crystal & symmetry & functional & frequency of the lowest Γ-point optical mode (negative values denote imaginary frequencies) [1/cm] \\
\hline
MgZrAu2Si2 & P-6m2 & MACE-MPA-0 (machine-learned potential) & 74.80 \\
ordered NbAs₀.₂₅P₀.₇₅ & Pmm2 & PBEsol & 87.76 \\
Tl2Ga2S3Te & P3m1 & LDA & 14.81 \\
ScAl4P3Se3 & Pmm2 & r2SCAN+D3(BJ)-ATM & 45.29 \\